Within r2SCAN molecular dynamics, the recoil ejection of SiH from the surface of Si(110) with one chemisorbed hydrogen atom on every atop site (kick 50° from the outward normal at a random open azimuth to the group SiH as a whole, which has 3 Si-Si bonds to the surface and whose Si lies 1.22 Å below the highest atom, 1.25 nm² cell at 0 K, one trajectory after a recoil of 12.64 eV) is found to have a restoring force on the SiH group at t = 8.91 fs of 1.33 eV/Å, a restoring force on the SiH group at t = 18.6 fs of 2.03 eV/Å, a restoring force on the SiH group at t = 28.6 fs of 1.56 eV/Å, a restoring force on the SiH group at t = 40.76 fs of 1.30 eV/Å, a restoring force on the SiH group at t = 54.9 fs of 0.99 eV/Å and a restoring force on the SiH group at t = 70.25 fs of 1.10 eV/Å.